DFT results

compound & symmetry & functional & density of electronic states g(E) within roughly 0.4 eV on either side of the Fermi level [states/eV per atom] \\
\hline
WNbCN & P3m1, no. 156 & GGA-PBEsol & 0.273 \\
ordered Hf$_{0.2}$Ti$_{0.8}$N & R$\bar{3}$m, no. 166 & GGA-PBEsol & 0.381 \\